crystal	system	functional	remark	result
hydroxyl-covered monoclinic ZrO₂(-111) with 4.5 bridged OH groups per nm²	band of the bend of OH bonded to Hf and two Zr (the lower in wavenumber of 2 such; one mode per cell) at the reacting site after the step O-H* + O-HfCl3* → (O)2HfCl2* + HCl (earlier: HfCl4 binds at O-H and loses Cl as HCl), 1.3 nm² per periodic cell	rev-vdW-DF2	not checked against measurements; the product may have lower forms	infrared intensity (per cell, field normal to the surface) 11 km/mol
amorphous SiO2 with 4.1 OH per nm²	band of the bend of OH bonded to Si (mixed with the Si-O stretch of OH bonded to Si; motion of the slab's own bonds; the higher in wavenumber of 2 such; one mode per cell) at the reacting site after the step O-H* + HfCl4 → O-HfCl3* + HCl, 1.5 nm² cell	r²SCAN+rVV10	not checked against measurements; one small patch, and a learned potential made the glass; the product may have lower forms	infrared intensity (per cell, field normal to the surface) 28 km/mol
β-Si3N4(0001) with 6.0 OH and 6.0 NH per nm²	band of the symmetric Hf-N stretch of N bonded to two C and Hf (mixed with the rock of CH3 bonded to N; symmetric N-C stretch of CH3 bonded to N; one mode per cell) at the reacting site after the step O-H* + Hf(NMe2)4 → O-Hf(NMe2)3* + HNMe2, 1.5 nm² cell	DFT-PBEsol	not checked against measurements; the product may have lower forms; less sure, as it couples to atoms that were held; rough, from few k-points	infrared intensity (per cell, summed over both in-plane directions) 16 km/mol
a-InGaZnO₄ surface at a coverage of 6.9 OH/nm²	band of the rock of CH3 bonded to Al (the higher in wavenumber of 2 such; 2 modes per cell) at the reacting site after the step O-H* + AlMe3 → O-AlMe2* + CH4, 1.2 nm² per periodic cell	r²SCAN+rVV10	not checked against measurements; one small patch, and a learned potential made the glass; the product may have lower forms	infrared intensity (per cell, field normal to the surface) 24 km/mol